Simulation summary

When the reaction S(g) → S(surface) on S/Si(100), coverage 13.5 S nm⁻², adsorbed on the clean p(2×2) buckled-dimer reconstruction (cell area 1.18 nm²) is calculated with HSE06//r2SCAN+rVV10 (remark: r2SCAN+rVV10 missed its lab check on metals; a rebuilt layer, which a real surface needn't reach), the mean reaction energy (from zero up to this coverage) is -4.41 eV.
We ran (RPA+rSE)@PBEsol//r2SCAN+rVV10 on the reaction O(surface) + H2S(g) → S(surface) + H2O(g) on initially bare α-Al2O3(1-102), after replacing 6.6 O per nm² by S (cell area 1.22 nm²) (remark: not checked against measurements; a rebuilt layer, which a real surface needn't reach) and found that its mean reaction energy (from zero up to this coverage) is 0.91 eV.
When the reaction S(g) → S(surface) on Rh(100) + 7.0 S/nm² (adsorbed on the bare surface) (cell area 1.15 nm²) is calculated with RPBE//r2SCAN+rVV10 (remark: r2SCAN+rVV10 missed its lab check; its electronic state is in doubt; r2SCAN+rVV10's magnetism here may be an artefact), the mean reaction energy (from zero up to this coverage) is -5.26 eV.
When the reaction Cl(surface) + 1/2 F2(g) → F(surface) + 1/2 Cl2(g) on (2×1) Ge(100) with Cl on every dimer atom, one each, after 4.7 nm⁻² of the Cl is displaced by F (cell area 1.28 nm²) is calculated with RPBE//r2SCAN+rVV10 (remark: r2SCAN+rVV10 missed its lab check on metals), the mean reaction energy (from zero up to this coverage) is -1.55 eV.
We ran RPBE//r2SCAN+rVV10 on the reaction NH2(surface) + HBr(g) → Br(surface) + NH3(g) on (0001)-oriented GaN with NH$_{2}$ (θ = 0.75) and NH$_{3}$ (θ = 0.25) on separate top Ga atoms, after Br-for-NH$_{2}$ substitution at an areal density of 5.7 × 10¹⁴ cm⁻² (cell area 1.05 nm²) (remark: not checked against measurements; a rebuilt layer, which a real surface needn't reach; the polar slab has an unscreened field) and found that its mean reaction energy (from zero up to this coverage) is -0.91 eV and its mean reaction energy (from 2.9 per nm² up to this coverage) is -0.61 eV.